First-principles data

Hf2Rh5Ta (Pbam) by r²SCAN → interband ε2 (3 eV) 18, interband ε2 (5 eV) 16
Mg3NiPt2Y3 (P-62m) by r²SCAN → interband ε2 (3 eV) 8.4, interband ε2 (5 eV) 4.9
GeS2Y3 (P-3m1) by r²SCAN → interband ε2 (0.5 eV) 11, interband ε2 (0.75 eV) 11, interband ε2 (1 eV) 9.4, interband ε2 (1.25 eV) 7.6, interband ε2 (1.5 eV) 7.4, interband ε2 (2 eV) 9.4
BiGaSc2 (Cmcm) by r²SCAN → interband ε2 (0.5 eV) 20, interband ε2 (0.75 eV) 24, interband ε2 (1 eV) 21, interband ε2 (1.25 eV) 19, interband ε2 (1.5 eV) 19, interband ε2 (2 eV) 20
CuSc2Zn16 (R3m) by r²SCAN → interband ε2 (0.5 eV) 136, interband ε2 (0.75 eV) 66, interband ε2 (1 eV) 35, interband ε2 (1.25 eV) 25, interband ε2 (1.5 eV) 22, interband ε2 (2 eV) 22
YRh4Al8 (I4/mmm) by r²SCAN → interband ε2 (3 eV) 8.8, interband ε2 (5 eV) 9.6
AgBa4 (Pm-3m) by r²SCAN → interband ε2 (3 eV) 1.8, interband ε2 (5 eV) 1.5
LaAgGa2 (Pnma) by r²SCAN → interband ε2 (3 eV) 16, interband ε2 (5 eV) 6.6
Ni2HfSb (P63/mmc) by r²SCAN → interband ε2 (0.5 eV) 11, interband ε2 (0.75 eV) 11, interband ε2 (1 eV) 35, interband ε2 (1.25 eV) 20, interband ε2 (1.5 eV) 17, interband ε2 (2 eV) 18
AlDy2Ni2 (Immm) by r²SCAN → interband ε2 (0.5 eV) 68, interband ε2 (0.75 eV) 46, interband ε2 (1 eV) 35, interband ε2 (1.25 eV) 32, interband ε2 (1.5 eV) 22, interband ε2 (2 eV) 19
AsInNi6 (P4/mmm) by r²SCAN → interband ε2 (3 eV) 9.9, interband ε2 (5 eV) 8.7
Au5Mg4Sc (P4/mmm) by r²SCAN → interband ε2 (0.5 eV) 113, interband ε2 (0.75 eV) 52, interband ε2 (1 eV) 27, interband ε2 (1.25 eV) 20, interband ε2 (1.5 eV) 22, interband ε2 (2 eV) 13
Al9La3Rh2 (Immm) by r²SCAN → interband ε2 (0.5 eV) 37, interband ε2 (0.75 eV) 40, interband ε2 (1 eV) 35, interband ε2 (1.25 eV) 36, interband ε2 (1.5 eV) 34, interband ε2 (2 eV) 24
CDy5Si3 (P63/mcm) by r²SCAN → interband ε2 (3 eV) 12, interband ε2 (5 eV) 9.8
BCo3Hf (Pm-3m) by r²SCAN → interband ε2 (0.5 eV) 36, interband ε2 (0.75 eV) 37, interband ε2 (1 eV) 34, interband ε2 (1.25 eV) 27, interband ε2 (1.5 eV) 21, interband ε2 (2 eV) 19
Mg4Pt2GaAl (P-6m2) by r²SCAN → interband ε2 (3 eV) 11, interband ε2 (5 eV) 6.4
BaCu2In5 (Immm) by r²SCAN → interband ε2 (0.5 eV) 57, interband ε2 (0.75 eV) 52, interband ε2 (1 eV) 42, interband ε2 (1.25 eV) 45, interband ε2 (1.5 eV) 43, interband ε2 (2 eV) 28
Sc3Co2Pt (P4/mmm) by r²SCAN → interband ε2 (0.5 eV) 16, interband ε2 (0.75 eV) 18, interband ε2 (1 eV) 19, interband ε2 (1.25 eV) 18, interband ε2 (1.5 eV) 15, interband ε2 (2 eV) 15
AlNbNi6 (P-6m2) by r²SCAN → interband ε2 (0.5 eV) 55, interband ε2 (0.75 eV) 66, interband ε2 (1 eV) 57, interband ε2 (1.25 eV) 48, interband ε2 (1.5 eV) 37, interband ε2 (2 eV) 37
Ga4PdRu3 (Pmmm) by r²SCAN → interband ε2 (0.5 eV) 37, interband ε2 (0.75 eV) 32, interband ε2 (1 eV) 18, interband ε2 (1.25 eV) 13, interband ε2 (1.5 eV) 12, interband ε2 (2 eV) 15
Cr3Hf2Ir (P63/mmc) by r²SCAN → interband ε2 (3 eV) 19, interband ε2 (5 eV) 9.9
C2MnSc (P63/mmc) by r²SCAN → interband ε2 (0.5 eV) 18, interband ε2 (0.75 eV) 19, interband ε2 (1 eV) 16, interband ε2 (1.25 eV) 14, interband ε2 (1.5 eV) 15, interband ε2 (2 eV) 11
Si2W2Y (I4/mmm) by r²SCAN → interband ε2 (3 eV) 19, interband ε2 (5 eV) 8.6
tricopper silicide (Cmmm) by r²SCAN → interband ε2 (0.5 eV) 34, interband ε2 (0.75 eV) 30, interband ε2 (1 eV) 26, interband ε2 (1.25 eV) 25, interband ε2 (1.5 eV) 22, interband ε2 (2 eV) 19